PET-MAD-S 1.6+D3(BJ) (machine-learned potential) predicts that AlAs₂In₂Sb (space group #44) has a volume of 28.2 Å³/atom.
GGA-PBEsol gives CsO₁₂RbW₄ (space group #216) a volume of 15.3 Å³/atom.